MACE-MPA-0 (machine-learned potential) run on (11-20) HfZrCS surface (R3m), 8.4 Å thick layer finished: surface energy per unit area = 1.97 J m⁻²
r2SCAN run on HfZr2NbS8 (C2/m) (remark: doubtful: it includes the strain energy of another functional's geometry) finished: enthalpy of formation = -1.61 eV/atom
HSE06 run on Zr3Fe2Au, slab cut parallel to the (101) plane, slab thickness of about 9 Å, indexed in the ordered cell, Fe atoms nearest the surface replaced with Ru finished: net magnetic moment μ = 0.20 Bohr magnetons per atom
r2SCAN run on (100) Np2Pt2In surface (P4/mbm), 7.6 Å thick layer finished: calculated bandgap = 0.00 eV
SevenNet-l3i5 (machine-learned potential) run on Y2SiSe (P4/mmm), neutral Si monovacancy (V_{Si}), 32-atom cell, chemical potentials of the pure elements finished: E_form = 1.07 eV
SOGGA11 run on SrCa3Ru2Ga2 (Cm) (remark: doubtful: it includes the strain energy of another functional's geometry) finished: enthalpy of formation = -0.24 eV/atom
LDA run on (110) Cu7Al3 surface (C2/m), 14.3 Å thick layer (remark: doubtful: the cells may differ in a second way, such as a distortion that only some of them made, so their differences needn't come from the stated change) finished: vacuum work function = 4.88 eV
MACE-MPA-0 (machine-learned potential) run on dizirconium silicide (Zr2Si) (I4/mcm), Ba substitutional on Zr (Ba_{Zr}), sublattice concentration 1/16 finished: ΔE_sub = 3.92 eV